* Si(100)(2×1)-F, one F atop each dimer atom, etch step (*Ge)(*Si)SiF2 → the surface without it + SiF2(g) (SiF2 leaving; once the site has reacted with 1 F2; Ge in place of one of the site's Si neighbours), surface area of 1.18 nm² per cell: r2SCAN+rVV10 zero-point correction to the reaction energy (to the separated products) -0.11 eV